## Mg3N4SnSr (space group Cm, No. 8)
SevenNet-0 (machine-learned potential) results
bulk elastic modulus: 97 GPa

## Cd2K2OSe2 (space group C2/m, No. 12)
MACE-MPA-0 (machine-learned potential) results
bulk elastic modulus: 22 GPa

## AsCa4OSb (space group I4mm, No. 107)
GGA-PBEsol results
bulk elastic modulus: 54 GPa

## InSSc2 (space group R-3m, No. 166)
GGA-PBEsol results
bulk elastic modulus: 82 GPa